Simulation summary

At the DFT (r2SCAN) level, Bi substituting for Sn (site 3 of 3) in AuCu₇Sn₈ (space group #10) (1 out of 16) shows a DOS near E_F (about ±0.4 eV) of 0.323 states/eV per atom.

According to hybrid DFT (HSE06), PPbPt₅ (space group #123) has a DOS near E_F (about ±0.4 eV) of 0.266 states/eV per atom.

According to DFT (r2SCAN), Hf substituting for Y in IrSiY (space group #62) (x_Hf = 25%) has a DOS near E_F (about ±0.4 eV) of 0.368 states/eV per atom.

At the r2SCAN+SOC level, Ta3WMo4Ru4Pt4 (space group Immm) shows a DOS near E_F (about ±0.4 eV) of 0.667 states/eV per atom.

At the rMS-RPBEl level, Cu substituting for Ni in MgNiSi₃ (space group #12) (1 out of 10) shows a DOS near E_F (about ±0.4 eV) of 0.238 states/eV per atom.

According to DFT (r2SCAN), Ca2NiZn7 (space group P-4m2) (remark: doubtful) has a DOS near E_F (about ±0.4 eV) of 0.433 states/eV per atom.

At the hybrid DFT (HSE06) level, AgAlAu₁₄ (space group #123) shows a DOS near E_F (about ±0.4 eV) of 0.238 states/eV per atom.

At the DFT (r2SCAN) level, a neutral N vacancy in Mo3Co2N (space group P4132) (24-atom cell) shows a DOS near E_F (about ±0.4 eV) of 0.870 states/eV per atom, a spin polarization near E_F of -33.30 %, a total magnetic moment per cell of 11.91 Bohr magnetons and a maximum spin magnetic moment on a single atom of 1.763 Bohr magnetons.

According to DFT-PBEsol, Ta substituting for Sr (site 1 of 2) in CoFe₂O₉Sr₃ (space group #164) (1 out of 9) has a DOS near E_F (about ±0.4 eV) of 0.372 states/eV per atom, a spin polarization near E_F of -48.71 %, a total magnetic moment per cell of 24.1 Bohr magnetons and a maximum spin magnetic moment on a single atom of 2.505 Bohr magnetons.

According to MS-PBEl, Ti substituting for V (8-fold site) in V3Ag2 (space group I4/mmm) (1 in 15) has a DOS near E_F (about ±0.4 eV) of 0.818 states/eV per atom.

According to r2SCAN+SOC, Lu substituting for Y in CuMgY (space group #189) (x_Lu = 5.56%) has a DOS near E_F (about ±0.4 eV) of 0.797 states/eV per atom.

At the r2SCAN+SOC level, Ga2Al4N3As3 (space group P3m1) shows a DOS near E_F (about ±0.4 eV) of 0.063 states/eV per atom.

According to DFT (LDA), Se substituting for S in B1 SY (x_Se = 25%) has a DOS near E_F (about ±0.4 eV) of 0.455 states/eV per atom.

According to hybrid DFT (HSE06), a neutral La-on-In antisite defect in AuInLaSr (space group #216) (periodic cell with 32 atoms) has a DOS near E_F (about ±0.4 eV) of 0.545 states/eV per atom.

At the DFT-PBEsol level, Hf₂NPtV (space group #123) shows a DOS near E_F (about ±0.4 eV) of 0.708 states/eV per atom.

According to HSE03, CoNiPt₂Zr₄ (space group #6) has a DOS near E_F (about ±0.4 eV) of 0.618 states/eV per atom and a formation energy referenced to the Pmc21 phases of Zr₂CoPt and Zr₂NiPt of -3.507 meV per atom.